SrAg2PbGe [Imm2] / optB88-vdW (remark: doubtful: it includes the strain energy of another functional's geometry) / E$_{form}$ -0.21 eV/atom
In$_{5}$N$_{2}$PSbAs [Cm] / DFT-LDA (remark: doubtful: it includes the strain energy of another functional's geometry) / E$_{form}$ 0.00 eV/atom
LaFeSi3 [I4mm] / DFT (PBEsol) (remark: without LO-TO splitting) / highest phonon wavenumber at q = 0 (without LO–TO splitting) 396 cm^-1
KSnS$_{3}$ [P-1], biaxial ε$_{∥}$ = -4.5%, (001) plane / WC / mean atomic volume 26.1 Å³ per atom
ordered GeS$_{0.5}$Te$_{0.5}$ [Pmn2$_{1}$] / r2SCAN+rVV10 / unit cell dimension a 3.880 Å / cell length b 11.02 Å / c lattice constant 4.654 Å / density ρ 5.090 g cm⁻³ / mean NN distance 2.558 Å
Hf$_{4}$AgCu [P4/mmm] / DFT (r2SCAN) / E$_{form}$ -0.13 eV/atom
CrFe$_{4}$Pt [F-43m] / mBEEF / E$_{form}$ 0.09 eV/atom
ZrIrLiAl [F-43m] / DFT (PBEsol) / DOS near E$_{F}$ (about ±0.2 eV) 0.932 states/eV per atom / Fermi velocity averaged over the Fermi surface 2.515 10⁵ m/s / shear modulus (VRH average) 66.87 GPa / E$_{VRH}$ 174.1 GPa / stiffness matrix element C11 210.8 GPa / stiffness matrix element C12 114.3 GPa